{"compound": "rhombohedral KNaLiAs", "space_group": "R3m, No. 160", "method": "DFT (PBEsol)", "ΔH_f [eV per atom]": -0.44}
{"compound": "tetragonal Ca2MgNAs", "space_group": "P4/mmm, No. 123", "method": "SCAN", "ΔH_f [eV per atom]": -1.15}
{"compound": "cubic AuNi7", "space_group": "Fm-3m, No. 225", "method": "AM05", "ΔH_f [eV per atom]": 0.08}
{"compound": "tetragonal Fe2Ga", "space_group": "I4/mcm, No. 140", "method": "r2SCAN meta-GGA", "ΔH_f [eV per atom]": 0.11}
{"compound": "tetragonal Ge2N2O", "space_group": "I4/mmm, No. 139", "method": "WC", "ΔH_f [eV per atom]": -0.39}
{"compound": "cubic Y2CuAl", "space_group": "Fm-3m, No. 225", "method": "WC", "remark": "doubtful: it includes the strain energy of another functional's geometry", "ΔH_f [eV per atom]": -0.28}
{"compound": "hexagonal TiPtGe", "space_group": "P63mc, No. 186", "method": "PET-OMAD-S (machine-learned potential)", "ΔH_f [eV per atom]": -0.81}
{"compound": "NaBaScWO6", "space_group": "F-43m", "method": "MS1", "ΔH_f [eV per atom]": -2.80}
{"compound": "rhombohedral Hf3TiN3", "space_group": "R3m, No. 160", "method": "DFT (PBEsol)", "ΔH_f [eV per atom]": -1.59}
{"compound": "monoclinic Mn3FeB4", "space_group": "Pm, No. 6", "method": "PET-OMat-S (machine-learned potential)", "ΔH_f [eV per atom]": -0.49}
{"compound": "Ga3AlN2Sb2", "space_group": "P3m1", "method": "HSE06 hybrid DFT", "ΔH_f [eV per atom]": -0.29}
{"compound": "tetragonal MgIn3", "space_group": "I4/mmm, No. 139", "method": "HSE06 hybrid DFT", "ΔH_f [eV per atom]": -0.06}
{"compound": "TaNbO2I6", "space_group": "Cm", "method": "r²SCAN+D3(BJ)-ATM", "remark": "doubtful: it includes the strain energy of another functional's geometry", "ΔH_f [eV per atom]": -1.44}
{"compound": "tetragonal InGa2AlAs4", "space_group": "I-42m, No. 121", "method": "PET-OMAD-S (machine-learned potential)", "ΔH_f [eV per atom]": -0.30}
{"compound": "Ti5Cu", "space_group": "Cmmm", "method": "PET-OMAD-S (machine-learned potential)", "remark": "doubtful: it relaxed to a cell whose proportions differ from the given one's by over 8%", "ΔH_f [eV per atom]": 0.00}
{"compound": "hexagonal BaRh2Mg3", "space_group": "P6/mmm, No. 191", "method": "HSE06 hybrid DFT", "ΔH_f [eV per atom]": -0.38}
{"compound": "LaLuScCu3", "space_group": "I4/mmm", "method": "DFT (PBEsol)", "ΔH_f [eV per atom]": -0.19}
{"compound": "HgZn3S2Te2", "space_group": "P3m1", "method": "DFT (PBEsol)", "ΔH_f [eV per atom]": -0.40}
{"compound": "rhombohedral MgCdZn2Te4", "space_group": "R3m, No. 160", "method": "optB88-vdW", "remark": "doubtful: it includes the strain energy of another functional's geometry", "ΔH_f [eV per atom]": -0.54}
{"compound": "tetragonal WAg2Cu", "space_group": "P4/mmm, No. 123", "method": "WC", "remark": "doubtful: it includes the strain energy of another functional's geometry", "ΔH_f [eV per atom]": 0.40}
{"compound": "orthorhombic GaAlPSb", "space_group": "Pmc21, No. 26", "method": "DFT (PBEsol)", "ΔH_f [eV per atom]": -0.25}
{"compound": "tetragonal Mg2AgGaSe4", "space_group": "I-42m, No. 121", "method": "r2SCAN meta-GGA", "ΔH_f [eV per atom]": -1.00}
{"compound": "trigonal Mg2BeCd3Te6", "space_group": "P3m1, No. 156", "method": "r²SCAN+SOC", "ΔH_f [eV per atom]": -0.65}
{"compound": "tetragonal AlHfZn", "space_group": "I4mm, No. 107", "method": "DFT (PBEsol)", "ΔH_f [eV per atom]": -0.23}
{"compound": "rhombohedral Mn3Ag3O4", "space_group": "R-3m, No. 166", "method": "r2SCAN meta-GGA", "remark": "not the ground state", "ΔH_f [eV per atom]": -0.65}
{"compound": "monoclinic NaBiTi2O6", "space_group": "C2/m, No. 12", "method": "HSE06 hybrid DFT", "ΔH_f [eV per atom]": -2.47}
{"compound": "monoclinic V10CuAg", "space_group": "C2/m, No. 12", "method": "rev-vdW-DF2", "remark": "doubtful: it includes the strain energy of another functional's geometry", "ΔH_f [eV per atom]": 0.11}
{"compound": "rhombohedral Pb4ZnSSe4", "space_group": "R3m, No. 160", "method": "SCAN+rVV10", "remark": "doubtful: it includes the strain energy of another functional's geometry", "ΔH_f [eV per atom]": -0.42}
{"compound": "tetragonal NiZn2Si", "space_group": "I4/mmm, No. 139", "method": "DFT (PBEsol)", "ΔH_f [eV per atom]": -0.10}
{"compound": "LuRuSn", "space_group": "P4/nmm", "method": "PET-OMat-S (machine-learned potential)", "ΔH_f [eV per atom]": -0.54}
{"compound": "tetragonal CaAu5Zn", "space_group": "I-4m2, No. 119", "method": "PET-OMat-S (machine-learned potential)", "ΔH_f [eV per atom]": -0.44}
{"compound": "rhombohedral LaNi", "space_group": "R-3m, No. 166", "method": "SCAN", "remark": "doubtful: it includes the strain energy of another functional's geometry", "ΔH_f [eV per atom]": -0.28, "measured": "LaNi (CrB type, Cmcm): formation enthalpy -49.6 kJ/mol, or -0.257 eV/atom"}